First-principles data

crystal; symmetry; case; functional; atomic volume [Å3/atom]
Nb4C3Hf; #194; +1.5% biaxial strain in the (0001) plane; PET-OMAD-S (machine-learned potential); 14